crystal	space group	theory	line resistivity at 8 nm linewidth and 300 K (square cross-section) [μΩ-cm]
Be$_3$CuMgLi	R3m	DFT (PBEsol)	20.6
ScLaGeH	I4/mmm	DFT (PBEsol)	53.8